Cu2NiCo3 (Cm, #8), uniaxial [010] strain of +2%
functional: DFT (PBE)
longest Co–neighbour distance in the first coordination sphere: 2.591 Å
average transverse strain: -0.613 %

CuAg2Co (P2/m, #10), +1.6% biaxial strain parallel to (010)
functional: DFT (PBEsol)
longest Co–neighbour distance in the first coordination sphere: 2.757 Å

CoWHf (Fmmm, #69), -1.5% biaxial strain parallel to (100)
functional: DFT (PBEsol)
longest Co–neighbour distance in the first coordination sphere: 2.584 Å
lattice strain Δd/d_0 of the (100) planes: 1.325 %

NiCoGe2 (Pmc21, #26)
functional: DFT-LDA
longest Co–neighbour distance in the first coordination sphere: 2.812 Å

Co5NbTa2Ti2 (P4/mmm, #123), -3% biaxial strain parallel to (110)
functional: DFT (PBEsol)
remark: doubtful
longest Co–neighbour distance in the first coordination sphere: 2.901 Å

Ni2Co3Si10 (C2/m, #12), uniaxial [100] strain of -2%
functional: r2SCAN meta-GGA
longest Co–neighbour distance in the first coordination sphere: 2.319 Å
average transverse strain: 0.542 %

Fe4Co (Fmmm), -1.5% uniaxial strain along [100]
functional: DFT (PBEsol)
longest Co–neighbour distance in the first coordination sphere: 2.415 Å
average transverse strain: 0.547 %

NiCoO2 (P2/m, #10), -1.2% biaxial strain parallel to (001)
functional: DFT-LDA
longest Co–neighbour distance in the first coordination sphere: 2.071 Å
lattice strain Δd/d_0 of the (001) planes: 1.101 %

monoclinic cobalt diantimonide (P21/c, #14), uniaxial [100] strain of +1.2%
functional: DFT (PBEsol)
longest Co–neighbour distance in the first coordination sphere: 2.573 Å
average transverse strain: -0.342 %

CoNiB (Ima2), +1.6% biaxial strain in the (001) plane
functional: DFT (PBEsol)
longest Co–neighbour distance in the first coordination sphere: 2.720 Å
lattice strain Δd/d_0 of the (001) planes: -1.435 %

Co3La2 (Cmce, #64), +1% biaxial strain parallel to (001)
functional: DFT (PBE)
longest Co–neighbour distance in the first coordination sphere: 2.449 Å
lattice strain Δd/d_0 of the (001) planes: -1.816 %

Ni3Co2Si10 (Immm, #71), uniaxial [100] strain of -3%
functional: r2SCAN meta-GGA
longest Co–neighbour distance in the first coordination sphere: 2.308 Å
average transverse strain: 0.941 %

AlCuCo (Imma, #74)
functional: DFT (PBEsol)
longest Co–neighbour distance in the first coordination sphere: 2.360 Å

NiCo2Ru2Si10 (Cm, #8), +3% biaxial strain parallel to (001)
functional: DFT (PBEsol)
longest Co–neighbour distance in the first coordination sphere: 2.380 Å
lattice strain Δd/d_0 of the (001) planes: -4.075 %

Co3RhRu4 (Pmm2, #25), +1% biaxial strain parallel to (001)
functional: DFT (PBEsol)
longest Co–neighbour distance in the first coordination sphere: 2.662 Å
lattice strain Δd/d_0 of the (001) planes: -0.697 %

cobalt monoboride (CoB) (Pnma, #62), under 10 GPa
functional: r2SCAN meta-GGA
longest Co–neighbour distance in the first coordination sphere: 2.106 Å
relative change in volume ΔV/V_0: -2.828 %